Calculated properties

Calculations on orthorhombic MnMoAs<sub>2</sub> (Pmn2<sub>1</sub>) (spin spiral with a rotation angle of 90°) with DFT (r2SCAN) (remark: doubtful) yield an energy relative to the parallel start of 223.5 meV per Mn atom.
Calculations on MnAl2Ga (P63/mmc) (spins up-up-down-down) with WC (remark: doubtful: it includes the strain energy of another functional's geometry) yield an energy relative to the parallel start of 7.517 meV per Mn atom.
Calculations on tetragonal TiMn<sub>2</sub>Pt (P4/mmm) (↑↑↓↓) with DFT (r2SCAN) (remark: doubtful) yield an energy relative to the parallel start of 158.0 meV per Mn atom.
Calculations on orthorhombic YMnC<sub>2</sub> (Cmcm) (spin spiral with a rotation angle of 90°) with DFT (LDA) (remark: doubtful: it includes the strain energy of another functional's geometry) yield an energy relative to the parallel start of 2.342 meV per Mn atom.
Calculations on MnRu2As (P4/mmm) (spins 120° spiral) with hybrid DFT (HSE06) (remark: doubtful) yield an energy relative to the parallel start of 35.88 meV per Mn atom.
With DFT (LDA), we obtain for orthorhombic KLa<sub>2</sub>MnO<sub>5</sub> (Immm) (spin spiral with a rotation angle of 120°) (remark: doubtful) an energy relative to the parallel start of 128.1 meV per Mn atom.
Calculations on monoclinic MnSb<sub>4</sub>Se<sub>7</sub> (C2/m) (spin spiral with a rotation angle of 120°) with DFT (LDA) (remark: doubtful) yield an energy relative to the parallel start of -17.03 meV per Mn atom.
Calculations on cubic MgMnF<sub>6</sub> (Fm-3m) (AFM ↑↓↑↓) with HSE12 (remark: doubtful: the k-mesh, or the interpolation on it, may be too coarse) yield an energy relative to the parallel start of -2.569 meV per Mn atom.
With rev-vdW-DF2, we obtain for MnRh3Ga2 (P-3m1) (spins 90° spiral) (remark: doubtful) an energy relative to the parallel start of 27.97 meV per Mn atom.
With DFT (PBEsol), we obtain for orthorhombic MnAlGe (manganese aluminum germanide) (Pmmn) (↑↑↓↓) (remark: doubtful) an energy relative to the parallel start of 66.79 meV per Mn atom.
With hybrid DFT (HSE06), we obtain for cubic RbKMnF<sub>6</sub> (F-43m) (↑↑↓↓) (remark: doubtful: the k-mesh, or the interpolation on it, may be too coarse) an energy relative to the parallel start of -1.079 meV per Mn atom.
Calculations on MnAlSn (P4/nmm) (spins up-up-down-down) with GAM (remark: doubtful) yield an energy relative to the parallel start of 75.52 meV per Mn atom.
With DFT (r2SCAN), we obtain for cubic Mn<sub>3</sub>Ge (Pm-3m) (up-up-down magnetic order) (remark: doubtful) an energy relative to the parallel start of -114.6 meV per Mn atom.
Calculations on MnPdP (Pmmn) (spins up-up-down-down) with DFT (r2SCAN) (remark: doubtful: it includes the strain energy of another functional's geometry) yield an energy relative to the parallel start of 140.4 meV per Mn atom.
With DFT (r2SCAN), we obtain for C1 Mn2 (No. 12) (spins up-down-up-down) (remark: doubtful) an energy relative to the parallel start of 23.01 meV per Mn atom.
Calculations on cubic LiMnAu<sub>2</sub> (Fm-3m) (↑↑↓↓) with WC (remark: doubtful) yield an energy relative to the parallel start of 25.21 meV per Mn atom.